First-principles data

| crystal | space group | case | theory | remark | ⁸⁹Y isotropic hyperfine coupling constant [MHz] | axial component b of the ⁸⁹Y hyperfine tensor (where A∥ = a + 2b) [MHz] |
|---|---|---|---|---|---|---|
| cubic yttrium(III) oxide | No. 206 | Ca_Y–Hf_Y complex, charge -1, spin 1/2, on the Y site with 6 O at a mean 2.28 Å and the Y site with 6 O at a mean 2.28 Å, about C1 symmetry, nucleus: Y with 6 O at 2.24 to 2.38 Å, 3.8 Å from the atom with the most spin | DD-PBE0 on HSE06 geometries | hardly checked against measurements for such a metal; the orbital term is left out, and may be large; the isotropic part lacks core polarization | -29.3 | -3.17 |